ScAl<sub>3</sub>(111) [Pm-3m]/ZnO(11-20) [P6<sub>3</sub>mc] interface; r2SCAN+rVV10; shortest interfacial contact distance: 1.84 Å; interface dipole (ID): -0.18 eV
NbPt<sub>2</sub>/InGaAs<sub>2</sub>(110) Schottky junction; r2SCAN with HSE06 band edges (remark: this method failed its lab check); barrier height Φ<sub>Bn</sub>: -0.10 eV; barrier height Φ<sub>Bp</sub>: 0.62 eV
ThO<sub>2</sub>(111) (fluorite structure)/Zn(0001) interface; r2SCAN+rVV10; equilibrium interfacial distance d<sub>0</sub>: 2.53 Å
LaAlO<sub>3</sub>(110) [Pm-3m]/RuSi(110) [P2<sub>1</sub>3] interface; r2SCAN+rVV10; work of separation (WoS): 1.75 J/m^2; shortest interfacial contact distance: 1.67 Å; interface dipole (ID): -1.59 eV
Si-ended La<sub>2</sub>SiO<sub>5</sub>(010) (X1 oxyorthosilicate structure)/TiN(001) interface; r2SCAN+rVV10 (remark: this method failed a lab check: a work of adhesion's change between two substrates); interfacial cleavage energy: 1.09 J/m^2; metal–substrate work of adhesion W<sub>a</sub> (not exceeding 2σ_metal): 1.09 J/m^2; Young–Dupré contact angle: 113 degrees
RbF(100) [Fm-3m] with a VP(10-10) [P6<sub>3</sub>/mmc] overlayer; r2SCAN+rVV10 with HSE06 band edges (remark: this method failed a lab check: a barrier's change between two metals on one substrate); barrier height Φ<sub>Bn</sub>: 4.98 eV; barrier height Φ<sub>Bp</sub>: 2.76 eV
SrMg(110) [Pm-3m]/GdGaO<sub>3</sub>(100) [Pnma] interface; r2SCAN+rVV10; shortest interfacial contact distance: 1.99 Å; interface dipole (ID): -0.47 eV
single-layer BiOCl contacted by Sc(0001); r2SCAN+rVV10 with HSE06 band edges (remark: the sheet didn't stay whole; this method failed a lab check: a barrier's change between two contacts, against spectra); barrier height Φ<sub>Bp</sub>: 3.35 eV
crystalline Ta<sub>3</sub>WN<sub>4</sub> electrode on a-HfO<sub>2</sub>, with 4.5 interfacial O atoms per nm²; r2SCAN with HSE06 band edges (remark: a learned potential made the glass; doubtful); barrier height Φ<sub>Bp</sub>: 2.77 eV
NbPtSi/3C-SiC(001) Schottky junction; r2SCAN with HSE06 band edges (remark: this method failed its lab check); barrier height Φ<sub>Bn</sub>: 0.47 eV; barrier height Φ<sub>Bp</sub>: 1.75 eV
Te(10-10) [P3<sub>1</sub>21] with a Pd<sub>2</sub>B(110) [Pnnm] overlayer; r2SCAN+rVV10 with HSE06 band edges (remark: this method failed a lab check: a barrier's change between two metals on one substrate); barrier height Φ<sub>Bn</sub>: 0.29 eV; barrier height Φ<sub>Bp</sub>: 0.12 eV
HfO<sub>2</sub>(001) [P4<sub>2</sub>/nmc] with an ErAs(100) [Fm-3m] overlayer; r2SCAN+rVV10 with HSE06 band edges (remark: this method failed a lab check: a barrier's change between two metals on one substrate; 4f levels left out); barrier height Φ<sub>Bn</sub>: 1.27 eV; barrier height Φ<sub>Bp</sub>: 5.04 eV
Pt2Te3 on GaN(000-1); r2SCAN with HSE06 band edges (remark: this method failed its lab check); barrier height Φ<sub>Bn</sub>: 2.49 eV; barrier height Φ<sub>Bp</sub>: 0.66 eV
Cmce LaOS(201) on F-43m InAs(110); r2SCAN+rVV10; work of separation (WoS): 0.74 J/m^2; shortest interfacial contact distance: 2.14 Å; interface dipole (ID): -1.03 eV
Pt3Sn(111) on SrSnO3(001) (orthorhombic perovskite structure); r2SCAN+rVV10 (remark: this method failed a lab check: a work of adhesion's change between two substrates); interfacial cleavage energy: 1.43 J/m^2; metal–substrate work of adhesion W<sub>a</sub> (not exceeding 2σ_metal): 1.43 J/m^2; Young–Dupré contact angle: 99 degrees
NbGe<sub>2</sub>/InP(001) Schottky junction; r²SCAN; specific interfacial energy: 1.04 J/m^2
NbTe<sub>2</sub>(20-1) [C2/m]/CaZn<sub>2</sub>As<sub>2</sub>(0001) [P-3m1] interface; r2SCAN+rVV10; shortest interfacial contact distance: 2.77 Å; interface dipole (ID): 0.41 eV
HfNi<sub>2</sub>Ga/Si(111) Schottky junction; r²SCAN; specific interfacial energy: -0.11 J/m^2
Mo(100) [Im-3m]/AgLaOS(001) [P4/nmm] interface; r2SCAN+rVV10 (remark: this method failed a lab check: work of separation); work of separation (WoS): 2.86 J/m^2
amorphous Al2Hf2O7 on GaN; r2SCAN with hybrid band edges (remark: a learned potential made the glass; this method failed a lab check: barrier for electrons); conduction band offset (insulator relative to the semiconductor): 2.356 eV
crystalline Ti<sub>3</sub>W electrode on a-ZrO<sub>2</sub>, with 7 interfacial O atoms per nm²; r²SCAN (remark: a learned potential made the glass); metal work function after separation from the dielectric: 4.111 eV; work of separation W<sub>sep</sub> without relaxation: 2.962 J/m^2
BeO(0001)A [P6<sub>3</sub>mc] covered by MgB<sub>9</sub>N(0001) [R-3m]; r2SCAN+rVV10 with HSE06 band edges; valence band offset E<sub>v</sub>(film) − E<sub>v</sub>(substrate): 4.74 eV; conduction band offset E<sub>c</sub>(film) − E<sub>c</sub>(substrate): -2.50 eV
P-62m SrP(10-10) on I4/mmm Rb2HgO2(001); r2SCAN+rVV10; work of separation (WoS): 0.46 J/m^2; shortest interfacial contact distance: 2.50 Å; interface dipole (ID): 2.69 eV
TaC/ZnO(0001) Schottky junction; r²SCAN; specific interfacial energy: -1.27 J/m^2